According to PBEsol, W5Nb3 (P-4m2) (on the lattice of W5Mo3) has a basal-plane ρe-ph at 300 K of 40.65 μΩ-cm, a phonon contribution to the c-axis resistivity at 300 K of 37.97 μΩ-cm, an electron-phonon coupling constant λ of 0.596 and an electron mean free path (EMFP) at 300 K of 3.560 nm.

According to BEEF-vdW, tetragonal LaSbAs₂O₈ (I4̄) has a V/N of 13.3 Å³ per atom.

At the optB88-vdW level, monoclinic GaTaOCl₄ (C2) shows a V/N of 22.3 Å³ per atom.

At the r²SCAN+D3(BJ)+SOC level, orthorhombic MoVN₂ (Amm2) shows a V/N of 9.2 Å³ per atom.

According to PBEsol, B7AlN4P4 (P3m1) has a V/N of 9.3 Å³ per atom.

At the HISS level, trigonal Ti₆O (P3̄1m) (-1% uniaxial strain along [11-20]) shows a calculated bandgap of 0.00 eV.

At the vdW-DF-cx level, Zr2HfC2N (P-3m1) (on the lattice of Zr2NbC2N) shows a density of states within about 0.2 eV of the Fermi energy of 0.172 states/eV per atom.

According to PBEsol, BaSrLaRuO6 (R3) (+3% uniaxial strain along [11-20]) (remark: not the ground state) has a V/N of 15.0 Å³ per atom.